Computed values

BaMgZrTiO$_6$ in F$\bar{4}$3m was studied in MACE-MPA-0 (machine-learned potential), where its enthalpy of formation equals -2.94 eV per atom.